Simulation summary

Crystal, Symmetry, System, Theory, Result
X2-Lu2SiO5, C2/c, -, r2SCAN+rVV10, net magnetic moment μ 0.00 Bohr magnetons per atom
PtCa₂Si₃, "P6/mmm, no. 191", -, r2SCAN, V/N 20.6 Å^3/atom
Sc₂TeSe₂, "Fdd2, no. 43", -, r2SCAN+rVV10, E_form -1.78 eV atom⁻¹
Hf3Zr4TaC4N4, I4/mmm, interstitial H, r2SCAN, change in total magnetization of the cell upon insertion of one H atom 0.00 μB
Zn₂PbO₄, "P4₁22, no. 91", Li dopant on a Zn site (Li_{Zn}), "derived from HSE06, and from the study of a defect (r2SCAN+rVV10, against HSE06's band edges, with one trapped carrier's self-interaction removed)", "energy distance of the dopant acceptor level from the valence or conduction band edge, whichever is closer 0.71 eV"
ZnBaSi, "P-6m2, no. 187", -, "r2SCAN, from the elastic constants", polycrystalline P-wave velocity VP 4.44 km s⁻¹; vt (polycrystal) 2.69 km s⁻¹; Debye temperature (TD) derived from the elastic tensor 295 K
Zn₄CuNi₃(112), "I4/mmm, no. 139", no spin, r2SCAN, vacuum work function 4.55 eV
Co₃Fe₂TaSb₃(010), "Imm2, no. 44", slab: large, r2SCAN, O adsorption energy (r2SCAN) -0.30 eV
Sm2MgHfO6, P21/c, -, "r2SCAN, of the electrons alone, at long wavelengths", double refraction 0.060; refraction index 2.039
CdRb₂O₂, "I4/mmm, no. 139", -, G0W0 with spin-orbit coupling, computed bandgap 3.82 eV
Sc₂LiNaTe₄, "R-3m, no. 166", -, HSE06, computed smallest valence-to-conduction band separation at the same k-point 2.10 eV; computed band gap in the presence of spin-orbit coupling 0.97 eV
Sr3Cu2O6, I4/mmm, -, r2SCAN, modulus of elasticity in shear 61 GPa; tensile modulus 156 GPa